{"compound": "lone Fe ad-atom on Ag(100)", "method": "r²SCAN+rVV10", "minimum adatom–Ag distance at the TS of the lowest-barrier hop [Å]": 2.54, "height above the topmost atom of the clean surface at the saddle point of the lowest-barrier hop [Å]": 1.97, "net Bader charge at the saddle point of the lowest-energy hopping path [e]": 0.29, "magnitude of the Hirshfeld atomic spin population N↑ − N↓ of the adatom at the easiest hop's saddle point [Bohr magnetons]": 3.58}